First-principles data

formula & space group & method & remark & formation enthalpy [eV atom⁻¹] \\
\hline
AgHg$_{2}$InSe$_{2}$S$_{2}$ & P1 & AM05 & doubtful: it includes the strain energy of another functional's geometry & -0.34 \\